gas-phase reaction [LaMe3]2 → 2 LaMe3
functional: a collision-limit estimate on ωB97M(2)//PBE0-D3(BJ)
remark: not checked against measurements
upper-limit estimate of log10(k∞ / s⁻¹) at T = 200 °C: -6.3
upper-limit estimate of log10(k∞ / s⁻¹) at T = 300 °C: -1.8
upper-limit estimate of log10(k∞ / s⁻¹) at T = 400 °C: 1.3